First-principles data

crystal, symmetry, functional, result
KAlSe2, I4/mcm, r2SCAN+rVV10, D_calc 3.65 g cm⁻³; signed distance to the hull of all other phases (positive above) 19 meV per atom; energy of cohesion 3.84 eV atom⁻¹
TcVCl6, No. 163, r2SCAN+U+rVV10, "maximum local magnetic moment 2.31 μ_B; μ_0M_s 0.00 T; lowest energy among non-FM spin configurations, referenced to FM -78 meV per magnetic atom"
W2Mn3Br12, No. 12, r2SCAN+U+rVV10, maximum local magnetic moment 4.58 μ_B; μ_0M_s 0.49 T
VCdF4, No. 13, r2SCAN+U, ΔHf -2.7 eV atom⁻¹